Simulation summary

- Al₄Ni (space group I4/m): MACE-MPA-0 (machine-learned potential) volume 14 Å³/atom
- ordered Al₀.₇₅In₀.₂₅N (space group P4̄3m), neutral native nitrogen interstitial (Nᵢ), 32-atom simulation cell: SCAN calculated gap between filled and empty levels 1.410 eV
- GaInSeTe (space group Cm): optB88-vdW (remark: doubtful: the gap is so narrow that the bands may be inverted) mean electron mass 0.08 m_e
- Pt₂HfS₆ (space group P3̄1m), two-dimensional crystal, 2 layers thick: r2SCAN+D3(BJ) hole mass (harmonic mean over directions) 1.001 m_e
- Zn₃LaSi₂ (space group P6/mmm): PET-OMat-S (machine-learned potential) volume 19 Å³/atom
- MgCoO2 (space group Pmn21), (100) surface, 9.8 Å film: PBE0 (remark: not the ground state) net moment 0.8 μB/atom
- Au8Pb3Ge (space group P-4m2): GGA-PBEsol highest zone-centre vibration of the computed cell 196.1 cm⁻¹
- HfTiSi2 (space group Pmn21), (010) surface, 19.9 Å film: GGA-PBEsol density of states within about 0.2 eV of the Fermi level 0.456 states/eV per atom